r²SCAN+SOC predicts that UAsSe in P4/nmm has a density of states within about 0.2 eV of the Fermi level of 0.827 states/eV per atom, a largest spin moment on one atom of 2.279 μB and a largest orbital moment on one atom, in size of 1.301 μB. Measurements on UAsSe (P4/nmm) find an ordered moment of 1.5 μB (ZrSiS type, for U).

GGA-PBEsol gives Au3Ge in I4/mmm a density of states within about 0.2 eV of the Fermi level of 0.267 states/eV per atom, a mean Fermi velocity of 8.691 10⁵ m/s, a shear modulus (Hill average) of 17.05 GPa, a Young's modulus (Hill average) of 49.18 GPa, an energy relative to the Pmmn structure of 9.87 meV/atom and a Poisson's ratio (Hill average) of 0.442.

HSE12s gives Ni3AgSn3 in No. 8 (at the lattice parameters of Ni3CuSn3) a density of states within about 0.2 eV of the Fermi level of 0.349 states/eV per atom.

r2SCAN meta-GGA gives Ni4PtAl3 in No. 123 a density of states within about 0.2 eV of the Fermi level of 0.423 states/eV per atom.

HSE06 hybrid DFT gives IrCu2Al4 in No. 65 (under an applied pressure of 6 GPa) a density of states within about 0.2 eV of the Fermi level of 0.190 states/eV per atom.

GGA-PBEsol predicts that CoNi in No. 166 has a density of states within about 0.2 eV of the Fermi level of 1.076 states/eV per atom, a mean Fermi velocity of 3.459 10⁵ m/s, a spin polarisation near the Fermi level of -70.57 %, a largest spin moment on one atom of 1.640 μB and an energy relative to the P4/nmm structure of 8.71 meV/atom. In experiments on CoNi (Fm-3m), the ordered moment is 1.8 μB (for Co, neutron diffraction).

GGA-PBEsol predicts that Li2LaSi2 in No. 123 has a density of states within about 0.2 eV of the Fermi level of 0.539 states/eV per atom.

GGA-PBEsol predicts that Fe6GaTl in No. 123 (biaxially strained by +0.75% in the (001) plane) has a density of states within about 0.2 eV of the Fermi level of 0.461 states/eV per atom, a spin polarisation near the Fermi level of -44.16 %, a largest spin moment on one atom of 2.454 μB, a magnetocrystalline anisotropy (positive for an easy axis) of 0.052 meV/atom, a magnetocrystalline anisotropy per volume (positive for an easy axis) of 0.652 MJ/m³ and an orbital moment of the most magnetic element of 0.064 μB.

r2SCAN meta-GGA predicts that L10 MnRh in P4/mmm (on the lattice of VRh) has a density of states within about 0.2 eV of the Fermi level of 1.104 states/eV per atom, a mean Fermi velocity of 3.962 10⁵ m/s, a spin polarisation near the Fermi level of 46.12 % and a largest spin moment on one atom of 3.881 μB. When unstrained MnRh (tetragonal CuAu (L1_0) type, P4/mmm) is measured, the ordered moment is 2.3 μB (for Mn, 77 K, neutron diffraction).

r2SCAN meta-GGA predicts that MgTiCdGa in No. 47 (at the lattice parameters of MgTiZnGa) has a density of states within about 0.2 eV of the Fermi level of 0.411 states/eV per atom, a mean Fermi velocity of 4.673 10⁵ m/s, a shear modulus (Hill average) of 70.72 GPa, a Young's modulus (Hill average) of 180.4 GPa, a Poisson's ratio (Hill average) of 0.276 and a longitudinal speed of sound in a polycrystal of 5.886 km/s.

HSE06 hybrid DFT predicts that Y2RuZnC in No. 123 (biaxially strained by -1% in the (100) plane) has a density of states within about 0.2 eV of the Fermi level of 0.228 states/eV per atom, an energy relative to the unstrained cell of 4.321 meV/atom and a mean in-plane stress, positive in tension of -3.768 GPa.

r²SCAN-L gives Cs2RbRhO6 in No. 225 (biaxially strained by +1% in the (001) plane) (remark: doubtful: the average over energy may be far from the value at the Fermi level itself, and can even change the other way) a density of states within about 0.2 eV of the Fermi level of 1.478 states/eV per atom.